Calculated properties

formula  case  functional  remark  E_seg relative to the film center (negative favors segregation) [eV per N]
a free-standing (001) film of 6 cation layers cut from polar orthorhombic (Pca21) HfO2  polar axis c, 1×2 cell, with 2 × (OH⁻ added on the positive face and H⁺ added on the negative face), doped with 1 N for O and 1 F for O per 52 Å² cell, dopants in the outermost cation layer at the polarization's negative face  r²SCAN on r²SCAN+rVV10 geometries  the same calculation in r2SCAN+rVV10 missed its lab check  -1.656
a free-standing (-111) film of 6 cation layers cut from monoclinic (P21/c) Hf0.5Zr0.5O2  Hf and Zr in alternate planes, bare, doped with 2 N for O and 1 O vacancy per 44 Å² cell, dopants in the outermost cation layer  r²SCAN on r²SCAN+rVV10 geometries  the same calculation in r2SCAN+rVV10 missed its lab check  -0.489